Pb3CsO6 (space group No. 162) was studied in r2SCAN, where its atomic volume equals 23 Å³/atom.
MnReGe3 (space group No. 30) was studied in r2SCAN, where its atomic volume equals 15 Å³/atom.